Within hybrid DFT (HSE06), monoclinic MoLu2O6 (#15) is found to have a volume of 12.3 Å³/atom.
Within DFT (r2SCAN), tetragonal BeCa2N2 (#139) is found to have a volume of 14.4 Å³/atom.
orthorhombic Pt4Ba3As4 (#71) was studied in DFT (r2SCAN), where its volume equals 23.6 Å³/atom.
triclinic Ga7Ag8SbSe8S8 (#1) was studied in r2SCANh, where its volume equals 23.5 Å³/atom.
monoclinic NiY15Ge16O56 (#8) was studied in DFT (r2SCAN), where its volume equals 11.0 Å³/atom.
hexagonal GaCd7 (#187) was studied in DFT (PBEsol), where its volume equals 20.6 Å³/atom.
orthorhombic Sc6Te2Se (#62) was studied in r2SCAN+rVV10, where its volume equals 22.3 Å³/atom.
triclinic Ni40B16S (#1) (spin polarisation off) was studied in DFT (r2SCAN), where its volume equals 9.1 Å³/atom.